{"compound": "first transition state in the aqueous cleavage of the Sn-O bond of Sn(OH)3-OGa(OH)2(H2O) (a cluster model of an oxide of In, Ga, Zn or Sn, such as IGZO or ITO) by HF", "system": "3 further explicit waters, etchant at 1 mol/L, a path on which the metal first binds the new group; at this point: Sn-F forms and H transfer", "method": "B3LYP-D4/C-PCM", "Sn–O_LG distance (LG: leaving group) [angstrom]": 2.170, "imag. freq. (abs. value) [cm⁻¹]": 61, "bond-forming Sn–F distance [angstrom]": 3.186, "angle between the incoming and leaving groups at the reaction center [°]": 84}